crystal & system & functional & remark & defect-induced chemical shift of the oxygen 1s binding energy (initial state, one atom, lower-valued of 2 environments at 2.0 Å from the defect centre) [eV] & initial-state O 1s core-electron binding energy shift (ΔCEBE) induced by the defect on one atom lying 2.0 Å from its centre, the higher in value of 2 classes at that radius [eV] & defect-induced initial-state ΔEB(O 1s) for one atom at a distance of 2.1 Å from the defect center [eV] & defect-induced initial-state ΔEB(O 1s) for one atom at a distance of 2.2 Å from the defect center [eV] & defect-induced initial-state ΔEB(O 1s) for one atom at a distance of 2.3 Å from the defect center [eV] & defect-induced initial-state ΔEB(Si 2p) for one atom at a distance of 2.7 Å from the defect center [eV] \\
\hline
a-HfO2/a-SiO2 stack & Ti on Hf's site (charge -3; spin moment 1 μB; at the interface; nearest its centre are Ti at 0.0 Å, O at 2.0 Å and O at 2.0 Å) in a stack & PBEsol on HSE06 geometries & atoms' shifts narrowly missed their lab check; one small model of the interface; includes a wider rearrangement of the stack; atoms move off their sites & -0.50 & -0.22 & -0.21 & -0.51 & -0.81 & -1.20 \\